With DFT-r2SCAN, we obtain for AgAuCu2In8 (P422) a DOS near EF (about ±0.4 eV) of 0.334 states/eV per atom and a mixing energy relative to AgCuIn4 and AuCuIn4 in the I422 structure of -1.325 meV per atom.